First-principles data

Crystal; Space group; System; Theory; Remark; Result; measured
I-Cu2WS4; -; sheet, 1 layer thick; rev-vdW-DF2; -; electron affinity (EA) 4.24 eV; -
Ag2CeAs2; P-3m1; (11-20) surface, 4.4 Å film; PBE; -; "nearest-neighbor distance averaged over all atoms 2.668 Å; slab thickness between the outermost nuclei 2.334 Å; shortest interatomic distance d_min 2.623 Å"; -
MgTiO3; -; (0001) film, ~9 Å thick, outermost Ti replaced by Sn; rev-vdW-DF2; -; E_vac − E_VBM 5.95 eV; -
Bi4Sb2Te9; -; neutral Bi-on-Te antisite (next to 3 Bi) in a sheet, 30-atom cell, from the pure elements; r²SCAN; -; formation enthalpy 1.20 eV; -
ordered NiGe0.5Si0.5(100) surface; P2_1; 4.5 Å thick film; MACE-MPA-0 (machine-learned potential); -; surface energy per unit area 0.79 J/m2; -
Al7P2As5; R3m; -; HSE06@PBE; -; "theoretical widest gap in the density of states around EF 2.032 eV; theoretical occupied-unoccupied gap 2.032 eV"; -
TiCrI6; R3; -; LDA+U; -; net spin moment 0.50 μB/atom; -
GaP; I-4m2; +2.4% biaxial strain in the (001) plane; PBE0@PBE; -; "theoretical widest gap in the density of states around EF 2.464 eV; theoretical occupied-unoccupied gap 2.464 eV"; unstrained GaP (zincblende, F-43m): band gap 2.27 eV (300 K)
Na2Te; Fm-3m; neutral native sodium interstitial (Na_i), 24-atom simulation cell, Te-rich chemical potentials; PBE; doubtful: it includes the strain energy of another functional's geometry; formation enthalpy 2.49 eV; -
Al3B2P5; Cm; sulfur at the phosphorus position (S_P) (next to 1 Al and 3 B), 1 in every 15 substituted; PBE; -; "unit-cell parameter a 6.315 Å; cell length b 18.39 Å; cell length c 3.679 Å; avg. dopant–NN distance (4 neighbors) 2.373 Å; change in average atomic volume 1.351 %"; -
TiSnS2Se2; P3m1; bismuth at the tin position (Bi_Sn), 1 in every 4 substituted; r²SCAN; doubtful: it includes the strain energy of another functional's geometry; energy of substitution 1.53 eV; -
ZrSnTe4; P2/m; sheet, 2 layers thick; PBE; -; workfunction 5.19 eV; -
ordered Mg0.5Zn0.5O(010) surface; Cm; 8.2 Å thick film; PBEsol; -; electron affinity (EA) 3.66 eV; -
MoB4(110) surface; Immm; 5.1 Å thick film; PBE; -; "nearest-neighbor distance averaged over all atoms 1.806 Å; slab thickness between the outermost nuclei 3.107 Å; shortest interatomic distance d_min 1.692 Å"; -
anatase HfO2(001) surface; -; 13.2 Å thick film; PBE; -; surface energy per unit area 1.22 J/m2; -
In2AlPAs2(010) surface; Cm; 4.1 Å thick film; HSE06; -; E_vac − E_VBM 5.79 eV; -
LiPt; P-6m2; -; RPBE; doubtful: it includes the strain energy of another functional's geometry; formation energy per atom -0.58 eV per atom; -
galena (PbS); -; (001) facet, 17.7 Å thick film; PW91; -; theoretical minimum direct energy gap 0.992 eV; bulk PbS (rocksalt, Fm-3m): smallest direct gap 0.41 eV (300 K, direct)
Ag3Ga; Pm-3m; silicon at the gallium position (Si_Ga), 1 in every 8 substituted; r²SCAN; doubtful; average DOS within approximately ±0.4 eV of the Fermi level 0.334 states/eV per atom; -
Ge; -; -; PET-MAD-S 1.6 (machine-learned potential); -; "G_Hill 35.93 GPa; Hill-averaged Young's modulus 89.86 GPa; elastic stiffness coefficient c11 95.33 GPa; elastic stiffness coefficient c12 42.37 GPa; elastic stiffness coefficient c44 44.07 GPa; Voigt-Reuss-Hill Poisson ratio ν_VRH 0.251"; shear modulus 54.5 GPa (isotropic aggregate from single-crystal elastic constants), Young's modulus 141 GPa (orientation average), C11 128.9 GPa (single crystal, 298 K), C12 48.3 GPa (diamond, 300 K), C44 68.16 GPa, Poisson's ratio 0.278 (diamond cubic, 125 to 375 K)
InBP2(11-20) surface; P3m1; 7.3 Å thick film; PBE+D3(BJ); doubtful: it includes the strain energy of another functional's geometry; surface energy per unit area 0.29 J/m2; -
delafossite CuRhO2(11-20) surface; R-3m; 9.2 Å thick film; PBE+rVV10L; doubtful: it includes the strain energy of another functional's geometry; surface energy per unit area 1.50 J/m2; -
AlAs(110) surface; -; 6.0 Å thick film; PBEsol; -; surface energy per unit area 0.86 J/m2; -
TiCoSi; Pnma; -; PBE; -; average DOS within approximately ±0.4 eV of the Fermi level 0.792 states/eV per atom; -